PBEsol predicts that Sc4PdAg3 [P4/mmm] has a lowest zone-center optical phonon frequency (negative if imaginary) of 60.52 1/cm.